Relaxed structures from a DFT study of CO adsorbed on graphite(0001)

They can include metastable forms and reference structures, such as a clean host or a free molecule. Learned potentials proposed many of the starting structures, and made any amorphous part.

A slab (C151O), relaxed in r2SCAN+rVV10 with the first 100 atoms held:
152
Lattice="12.2736 0 0 -6.1368 10.6293 0 0 0 24" pbc="T T F"
C 0 0 5
C 2.455 0 5
C 4.909 0 5
C 7.364 0 5
C 9.819 0 5
C 0 1.417 5
C 2.455 1.417 5
C 4.909 1.417 5
C 7.364 1.417 5
C 9.819 1.417 5
C -1.227 2.126 5
C 1.227 2.126 5
C 3.682 2.126 5
C 6.137 2.126 5
C 8.591 2.126 5
C -1.227 3.543 5
C 1.227 3.543 5
C 3.682 3.543 5
C 6.137 3.543 5
C 8.591 3.543 5
C -2.455 4.252 5
C 0 4.252 5
C 2.455 4.252 5
C 4.909 4.252 5
C 7.364 4.252 5
C -2.455 5.669 5
C 0 5.669 5
C 2.455 5.669 5
C 4.909 5.669 5
C 7.364 5.669 5
C -3.682 6.378 5
C -1.227 6.378 5
C 1.227 6.378 5
C 3.682 6.378 5
C 6.137 6.378 5
C -3.682 7.795 5
C -1.227 7.795 5
C 1.227 7.795 5
C 3.682 7.795 5
C 6.137 7.795 5
C -4.909 8.503 5
C -2.455 8.503 5
C 0 8.503 5
C 2.455 8.503 5
C 4.909 8.503 5
C -4.909 9.921 5
C -2.455 9.921 5
C 0 9.921 5
C 2.455 9.921 5
C 4.909 9.921 5
C 0 0 8.342
C 2.455 0 8.342
C 4.909 0 8.342
C 7.364 0 8.342
C 9.819 0 8.342
C 1.227 0.709 8.342
C 3.682 0.709 8.342
C 6.137 0.709 8.342
C 8.591 0.709 8.342
C 11.046 0.709 8.342
C -1.227 2.126 8.342
C 1.227 2.126 8.342
C 3.682 2.126 8.342
C 6.137 2.126 8.342
C 8.591 2.126 8.342
C 0 2.834 8.342
C 2.455 2.834 8.342
C 4.909 2.834 8.342
C 7.364 2.834 8.342
C 9.819 2.834 8.342
C -2.455 4.252 8.342
C 0 4.252 8.342
C 2.455 4.252 8.342
C 4.909 4.252 8.342
C 7.364 4.252 8.342
C -1.227 4.96 8.342
C 1.227 4.96 8.342
C 3.682 4.96 8.342
C 6.137 4.96 8.342
C 8.591 4.96 8.342
C -3.682 6.378 8.342
C -1.227 6.378 8.342
C 1.227 6.378 8.342
C 3.682 6.378 8.342
C 6.137 6.378 8.342
C -2.455 7.086 8.342
C 0 7.086 8.342
C 2.455 7.086 8.342
C 4.909 7.086 8.342
C 7.364 7.086 8.342
C -4.909 8.503 8.342
C -2.455 8.503 8.342
C 0 8.503 8.342
C 2.455 8.503 8.342
C 4.909 8.503 8.342
C -3.682 9.212 8.342
C -1.227 9.212 8.342
C 1.227 9.212 8.342
C 3.682 9.212 8.342
C 6.137 9.212 8.342
C 0.079 0.021 11.699
C 2.533 0.021 11.709
C 4.988 0.021 11.712
C 7.443 0.021 11.711
C 9.898 0.021 11.703
C 0.079 1.438 11.706
C 2.534 1.438 11.71
C 4.988 1.438 11.712
C 7.443 1.438 11.711
C 9.898 1.438 11.708
C -1.149 2.147 11.708
C 1.306 2.147 11.709
C 3.761 2.147 11.711
C 6.216 2.147 11.712
C 8.67 2.147 11.711
C -1.149 3.564 11.711
C 1.306 3.564 11.711
C 3.761 3.564 11.711
C 6.216 3.564 11.711
C 8.67 3.564 11.712
C -2.376 4.272 11.711
C 0.079 4.272 11.711
C 2.533 4.272 11.711
C 4.988 4.272 11.71
C 7.443 4.272 11.711
C -2.376 5.69 11.711
C 0.079 5.69 11.711
C 2.533 5.69 11.709
C 4.988 5.69 11.707
C 7.443 5.69 11.71
C -3.603 6.398 11.71
C -1.149 6.398 11.711
C 1.306 6.398 11.71
C 3.761 6.398 11.706
C 6.216 6.398 11.706
C -3.603 7.816 11.71
C -1.149 7.816 11.712
C 1.306 7.816 11.71
C 3.761 7.815 11.701
C 6.216 7.816 11.7
C -4.831 8.524 11.704
C -2.376 8.524 11.711
C 0.079 8.524 11.711
C 2.534 8.524 11.706
C 4.988 8.524 11.694
C -4.831 9.941 11.704
C -2.376 9.941 11.711
C 0.079 9.941 11.712
C 2.533 9.941 11.707
C 4.988 9.941 11.695
C 5.171 9.172 14.837
O 6.28 9.36 14.92

A slab (C151O), relaxed in r2SCAN+rVV10 with the first 100 atoms held:
152
Lattice="12.2736 0 0 -6.1368 10.6293 0 0 0 24" pbc="T T F"
C 0 0 5
C 2.455 0 5
C 4.909 0 5
C 7.364 0 5
C 9.819 0 5
C 0 1.417 5
C 2.455 1.417 5
C 4.909 1.417 5
C 7.364 1.417 5
C 9.819 1.417 5
C -1.227 2.126 5
C 1.227 2.126 5
C 3.682 2.126 5
C 6.137 2.126 5
C 8.591 2.126 5
C -1.227 3.543 5
C 1.227 3.543 5
C 3.682 3.543 5
C 6.137 3.543 5
C 8.591 3.543 5
C -2.455 4.252 5
C 0 4.252 5
C 2.455 4.252 5
C 4.909 4.252 5
C 7.364 4.252 5
C -2.455 5.669 5
C 0 5.669 5
C 2.455 5.669 5
C 4.909 5.669 5
C 7.364 5.669 5
C -3.682 6.378 5
C -1.227 6.378 5
C 1.227 6.378 5
C 3.682 6.378 5
C 6.137 6.378 5
C -3.682 7.795 5
C -1.227 7.795 5
C 1.227 7.795 5
C 3.682 7.795 5
C 6.137 7.795 5
C -4.909 8.503 5
C -2.455 8.503 5
C 0 8.503 5
C 2.455 8.503 5
C 4.909 8.503 5
C -4.909 9.921 5
C -2.455 9.921 5
C 0 9.921 5
C 2.455 9.921 5
C 4.909 9.921 5
C 0 0 8.342
C 2.455 0 8.342
C 4.909 0 8.342
C 7.364 0 8.342
C 9.819 0 8.342
C 1.227 0.709 8.342
C 3.682 0.709 8.342
C 6.137 0.709 8.342
C 8.591 0.709 8.342
C 11.046 0.709 8.342
C -1.227 2.126 8.342
C 1.227 2.126 8.342
C 3.682 2.126 8.342
C 6.137 2.126 8.342
C 8.591 2.126 8.342
C 0 2.834 8.342
C 2.455 2.834 8.342
C 4.909 2.834 8.342
C 7.364 2.834 8.342
C 9.819 2.834 8.342
C -2.455 4.252 8.342
C 0 4.252 8.342
C 2.455 4.252 8.342
C 4.909 4.252 8.342
C 7.364 4.252 8.342
C -1.227 4.96 8.342
C 1.227 4.96 8.342
C 3.682 4.96 8.342
C 6.137 4.96 8.342
C 8.591 4.96 8.342
C -3.682 6.378 8.342
C -1.227 6.378 8.342
C 1.227 6.378 8.342
C 3.682 6.378 8.342
C 6.137 6.378 8.342
C -2.455 7.086 8.342
C 0 7.086 8.342
C 2.455 7.086 8.342
C 4.909 7.086 8.342
C 7.364 7.086 8.342
C -4.909 8.503 8.342
C -2.455 8.503 8.342
C 0 8.503 8.342
C 2.455 8.503 8.342
C 4.909 8.503 8.342
C -3.682 9.212 8.342
C -1.227 9.212 8.342
C 1.227 9.212 8.342
C 3.682 9.212 8.342
C 6.137 9.212 8.342
C 0.113 1.324 11.708
C 2.567 1.324 11.699
C 5.022 1.324 11.705
C 7.477 1.324 11.712
C 9.931 1.324 11.713
C -1.115 2.033 11.711
C 1.34 2.033 11.701
C 3.795 2.033 11.697
C 6.249 2.033 11.709
C 8.704 2.033 11.713
C -1.115 3.45 11.711
C 1.34 3.45 11.704
C 3.795 3.45 11.699
C 6.25 3.45 11.709
C 8.704 3.45 11.713
C -2.342 4.159 11.713
C 0.113 4.159 11.709
C 2.567 4.159 11.703
C 5.022 4.159 11.706
C 7.477 4.159 11.712
C -2.342 5.576 11.713
C 0.113 5.576 11.712
C 2.567 5.576 11.709
C 5.022 5.576 11.71
C 7.477 5.576 11.712
C -3.569 6.285 11.713
C -1.115 6.285 11.713
C 1.34 6.285 11.711
C 3.795 6.285 11.71
C 6.249 6.285 11.712
C -3.569 7.702 11.713
C -1.115 7.702 11.714
C 1.34 7.702 11.713
C 3.795 7.702 11.712
C 6.25 7.702 11.713
C -4.797 8.411 11.712
C -2.342 8.411 11.713
C 0.113 8.411 11.713
C 2.567 8.41 11.713
C 5.022 8.41 11.713
C -4.797 9.828 11.71
C -2.342 9.828 11.71
C 0.112 9.828 11.713
C 2.567 9.828 11.713
C 5.022 9.828 11.712
C -6.024 10.536 11.71
C -3.569 10.536 11.706
C -1.115 10.536 11.71
C 1.34 10.536 11.713
C 3.795 10.536 11.713
C 3.02 2.004 14.86
O 2.507 3.006 14.891

A slab (C151O), relaxed in r2SCAN+rVV10 with the first 100 atoms held:
152
Lattice="12.2736 0 0 -6.1368 10.6293 0 0 0 24" pbc="T T F"
C 0 0 5
C 2.455 0 5
C 4.909 0 5
C 7.364 0 5
C 9.819 0 5
C 0 1.417 5
C 2.455 1.417 5
C 4.909 1.417 5
C 7.364 1.417 5
C 9.819 1.417 5
C -1.227 2.126 5
C 1.227 2.126 5
C 3.682 2.126 5
C 6.137 2.126 5
C 8.591 2.126 5
C -1.227 3.543 5
C 1.227 3.543 5
C 3.682 3.543 5
C 6.137 3.543 5
C 8.591 3.543 5
C -2.455 4.252 5
C 0 4.252 5
C 2.455 4.252 5
C 4.909 4.252 5
C 7.364 4.252 5
C -2.455 5.669 5
C 0 5.669 5
C 2.455 5.669 5
C 4.909 5.669 5
C 7.364 5.669 5
C -3.682 6.378 5
C -1.227 6.378 5
C 1.227 6.378 5
C 3.682 6.378 5
C 6.137 6.378 5
C -3.682 7.795 5
C -1.227 7.795 5
C 1.227 7.795 5
C 3.682 7.795 5
C 6.137 7.795 5
C -4.909 8.503 5
C -2.455 8.503 5
C 0 8.503 5
C 2.455 8.503 5
C 4.909 8.503 5
C -4.909 9.921 5
C -2.455 9.921 5
C 0 9.921 5
C 2.455 9.921 5
C 4.909 9.921 5
C 0 0 8.342
C 2.455 0 8.342
C 4.909 0 8.342
C 7.364 0 8.342
C 9.819 0 8.342
C 1.227 0.709 8.342
C 3.682 0.709 8.342
C 6.137 0.709 8.342
C 8.591 0.709 8.342
C 11.046 0.709 8.342
C -1.227 2.126 8.342
C 1.227 2.126 8.342
C 3.682 2.126 8.342
C 6.137 2.126 8.342
C 8.591 2.126 8.342
C 0 2.834 8.342
C 2.455 2.834 8.342
C 4.909 2.834 8.342
C 7.364 2.834 8.342
C 9.819 2.834 8.342
C -2.455 4.252 8.342
C 0 4.252 8.342
C 2.455 4.252 8.342
C 4.909 4.252 8.342
C 7.364 4.252 8.342
C -1.227 4.96 8.342
C 1.227 4.96 8.342
C 3.682 4.96 8.342
C 6.137 4.96 8.342
C 8.591 4.96 8.342
C -3.682 6.378 8.342
C -1.227 6.378 8.342
C 1.227 6.378 8.342
C 3.682 6.378 8.342
C 6.137 6.378 8.342
C -2.455 7.086 8.342
C 0 7.086 8.342
C 2.455 7.086 8.342
C 4.909 7.086 8.342
C 7.364 7.086 8.342
C -4.909 8.503 8.342
C -2.455 8.503 8.342
C 0 8.503 8.342
C 2.455 8.503 8.342
C 4.909 8.503 8.342
C -3.682 9.212 8.342
C -1.227 9.212 8.342
C 1.227 9.212 8.342
C 3.682 9.212 8.342
C 6.137 9.212 8.342
C 2.39 0.043 11.716
C 4.845 0.043 11.717
C 7.3 0.043 11.71
C 9.754 0.042 11.696
C 12.209 0.043 11.709
C -0.065 1.46 11.71
C 2.39 1.46 11.717
C 4.845 1.46 11.717
C 7.299 1.46 11.711
C 9.754 1.46 11.698
C 1.162 2.168 11.714
C 3.617 2.168 11.717
C 6.072 2.168 11.715
C 8.527 2.168 11.705
C 10.982 2.168 11.705
C -1.292 3.586 11.711
C 1.162 3.586 11.715
C 3.617 3.586 11.717
C 6.072 3.586 11.716
C 8.527 3.586 11.711
C -0.065 4.294 11.714
C 2.39 4.294 11.716
C 4.845 4.294 11.716
C 7.299 4.294 11.715
C 9.754 4.294 11.712
C -2.52 5.712 11.715
C -0.065 5.712 11.716
C 2.39 5.711 11.716
C 4.845 5.712 11.716
C 7.299 5.712 11.716
C -1.292 6.42 11.716
C 1.162 6.42 11.716
C 3.617 6.42 11.715
C 6.072 6.42 11.715
C 8.527 6.42 11.716
C -3.747 7.837 11.716
C -1.292 7.837 11.716
C 1.162 7.837 11.714
C 3.617 7.837 11.711
C 6.072 7.837 11.714
C -2.52 8.546 11.717
C -0.065 8.546 11.715
C 2.39 8.546 11.71
C 4.845 8.546 11.71
C 7.299 8.546 11.715
C -4.974 9.963 11.714
C -2.52 9.963 11.717
C -0.065 9.963 11.715
C 2.39 9.963 11.704
C 4.845 9.963 11.704
C 9.945 0.699 14.825
O 8.829 0.686 14.98

A slab (C151O), relaxed in r2SCAN+rVV10 with the first 100 atoms held:
152
Lattice="12.2736 0 0 -6.1368 10.6293 0 0 0 24" pbc="T T F"
C 0 0 5
C 2.455 0 5
C 4.909 0 5
C 7.364 0 5
C 9.819 0 5
C 0 1.417 5
C 2.455 1.417 5
C 4.909 1.417 5
C 7.364 1.417 5
C 9.819 1.417 5
C -1.227 2.126 5
C 1.227 2.126 5
C 3.682 2.126 5
C 6.137 2.126 5
C 8.591 2.126 5
C -1.227 3.543 5
C 1.227 3.543 5
C 3.682 3.543 5
C 6.137 3.543 5
C 8.591 3.543 5
C -2.455 4.252 5
C 0 4.252 5
C 2.455 4.252 5
C 4.909 4.252 5
C 7.364 4.252 5
C -2.455 5.669 5
C 0 5.669 5
C 2.455 5.669 5
C 4.909 5.669 5
C 7.364 5.669 5
C -3.682 6.378 5
C -1.227 6.378 5
C 1.227 6.378 5
C 3.682 6.378 5
C 6.137 6.378 5
C -3.682 7.795 5
C -1.227 7.795 5
C 1.227 7.795 5
C 3.682 7.795 5
C 6.137 7.795 5
C -4.909 8.503 5
C -2.455 8.503 5
C 0 8.503 5
C 2.455 8.503 5
C 4.909 8.503 5
C -4.909 9.921 5
C -2.455 9.921 5
C 0 9.921 5
C 2.455 9.921 5
C 4.909 9.921 5
C 0 0 8.342
C 2.455 0 8.342
C 4.909 0 8.342
C 7.364 0 8.342
C 9.819 0 8.342
C 1.227 0.709 8.342
C 3.682 0.709 8.342
C 6.137 0.709 8.342
C 8.591 0.709 8.342
C 11.046 0.709 8.342
C -1.227 2.126 8.342
C 1.227 2.126 8.342
C 3.682 2.126 8.342
C 6.137 2.126 8.342
C 8.591 2.126 8.342
C 0 2.834 8.342
C 2.455 2.834 8.342
C 4.909 2.834 8.342
C 7.364 2.834 8.342
C 9.819 2.834 8.342
C -2.455 4.252 8.342
C 0 4.252 8.342
C 2.455 4.252 8.342
C 4.909 4.252 8.342
C 7.364 4.252 8.342
C -1.227 4.96 8.342
C 1.227 4.96 8.342
C 3.682 4.96 8.342
C 6.137 4.96 8.342
C 8.591 4.96 8.342
C -3.682 6.378 8.342
C -1.227 6.378 8.342
C 1.227 6.378 8.342
C 3.682 6.378 8.342
C 6.137 6.378 8.342
C -2.455 7.086 8.342
C 0 7.086 8.342
C 2.455 7.086 8.342
C 4.909 7.086 8.342
C 7.364 7.086 8.342
C -4.909 8.503 8.342
C -2.455 8.503 8.342
C 0 8.503 8.342
C 2.455 8.503 8.342
C 4.909 8.503 8.342
C -3.682 9.212 8.342
C -1.227 9.212 8.342
C 1.227 9.212 8.342
C 3.682 9.212 8.342
C 6.137 9.212 8.342
C 0.06 1.409 11.719
C 2.515 1.409 11.713
C 4.97 1.409 11.702
C 7.424 1.409 11.711
C 9.879 1.409 11.718
C -1.167 2.118 11.719
C 1.287 2.118 11.717
C 3.742 2.118 11.705
C 6.197 2.118 11.702
C 8.652 2.118 11.714
C -1.168 3.535 11.719
C 1.287 3.535 11.717
C 3.742 3.535 11.707
C 6.197 3.535 11.706
C 8.651 3.535 11.715
C -2.395 4.244 11.718
C 0.06 4.244 11.719
C 2.515 4.244 11.714
C 4.969 4.244 11.708
C 7.424 4.244 11.713
C -2.395 5.661 11.719
C 0.06 5.661 11.719
C 2.515 5.661 11.717
C 4.969 5.661 11.715
C 7.424 5.661 11.717
C -3.622 6.37 11.719
C -1.167 6.37 11.719
C 1.287 6.37 11.719
C 3.742 6.37 11.717
C 6.197 6.37 11.717
C -3.622 7.787 11.72
C -1.168 7.787 11.719
C 1.287 7.787 11.719
C 3.742 7.787 11.719
C 6.197 7.787 11.719
C -4.85 8.495 11.72
C -2.395 8.496 11.719
C 0.06 8.495 11.718
C 2.515 8.495 11.719
C 4.969 8.495 11.719
C -4.849 9.913 11.72
C -2.395 9.913 11.716
C 0.06 9.913 11.714
C 2.515 9.913 11.718
C 4.969 9.913 11.72
C -6.077 10.621 11.72
C -3.622 10.621 11.716
C -1.167 10.621 11.71
C 1.287 10.621 11.714
C 3.742 10.621 11.718
C 4.737 2.013 14.872
O 5.211 3.035 14.892
